Compound	Symmetry	System	Method	Remark	Result	experiment
C4Si3Sn	No. 156	-	PBE	-	lowest optical phonon at the zone centre (negative if imaginary) 115.8 cm⁻¹; mean electronic relative permittivity 7.805	-
CoPdSi4	No. 123	under biaxial strain of +2.25% in the (001) plane	PBEsol	-	strain normal to the (001) plane -3.099 %	-
TaNbCo6	P-6m2	-2.4% uniaxial strain along [0001]	PET-OMat-S (machine-learned potential)	-	volume 11.9 Å³ per atom	-
F7Fe2K2Rb	No. 139	-	r2SCAN	-	largest spin moment on one atom 3.670 μB	-
TiSn3S8	R-3m	-	PBEsol	-	formation energy -0.62 eV per atom	-
BiNbO4	No. 65	-	PBEsol	-	formation energy -2.03 eV per atom	-
B2GaN2P	No. 8	at 10 GPa	rev-vdW-DF2	-	lattice constant a 13.54 Å; lattice constant b 2.901 Å; lattice constant c 7.344 Å; density 3.771 g/cm³; mean distance to the nearest neighbour 1.538 Å; shortest distance from Ga to its first shell of neighbours 1.818 Å	-
GaP2Y	No. 156	-	PBE	doubtful: the cell is unstable against strain in DFT	elastic constant C11 79.29 GPa; elastic constant C12 36.52 GPa; elastic constant C13 45.33 GPa; elastic constant C33 106.7 GPa; elastic constant C44 -0.27 GPa	-
Ge2HfTi	No. 51	under biaxial strain of +3% in the (001) plane	LDA (VWN)	-	density of states within about 0.2 eV of the Fermi level 0.484 states/eV per atom	-
Hf2InLiO6	No. 25	-	PBE	doubtful: it includes the strain energy of another functional's geometry	formation energy -2.64 eV per atom	-
As2GaIn	No. 156	-	LDA	-	volume 24.7 Å³ per atom	-
O6TiY3	No. 189	under biaxial strain of +1.5% in the (0001) plane	MACE-MPA-0 (machine-learned potential)	-	energy relative to the unstrained cell 2.950 meV/atom; mean in-plane stress, positive in tension 1.748 GPa	-
CoGaO3	No. 221	-	PBEsol	-	net magnetic moment 0.27 μB per atom	-
anatase-type O2Sn	-	-	PBEsol	without LO-TO splitting	highest zone-center phonon frequency 723 cm⁻¹	O2Sn (rutile, P42/mnm): highest zone-centre phonon 776 cm⁻¹ (B2g Raman)
AlGaIn2S6	No. 8	-	PBE+D3	-	mean electron effective mass 0.17 electron masses	-
O2SeSr3	No. 139	-	MACE-MPA-0 (machine-learned potential)	-	volume 23.2 Å³ per atom	-